DFT results

r²SCAN+D4 run on orthorhombic Cs2ZnI3Cl [Immm, orthorhombic] finished: energy of formation = -1.56 eV per atom
r²SCAN+rVV10 run on trigonal TiMo2S4Se2 [P-3m1, trigonal] finished: energy of formation = -0.95 eV per atom